{"compound": "cleavage of oxygen from surface-bound CH3CCC(CH3)O, with CH3CCCCH3 and O both staying adsorbed, on RuAl(100) terminated by aluminum", "method": "optB88-vdW//rev-vdW-DF2", "remark": "not checked against measurements", "ΔE_rxn (species adsorbed separately) [eV]": -0.36}
{"compound": "substitutional Mn on the Mo site next to Se vacancy in freestanding 2H-MoSe2 monolayer", "method": "rev-vdW-DF2", "stable defect charge q (EF = midgap) [e]": 0.00}